Within LDA, orthorhombic PbSrLi2N2 (No. 69) (remark: doubtful: it includes the strain energy of another functional's geometry) is found to have a mixing energy relative to LiSrN and LiPbN in the P42/mmc structure of -14.70 meV atom⁻¹.
Within revTPSS, tetragonal Pb3SrLi4N4 (No. 121) (remark: doubtful: it includes the strain energy of another functional's geometry) is found to have a mixing energy relative to LiSrN and LiPbN in the P42/mmc structure of 1.829 meV atom⁻¹.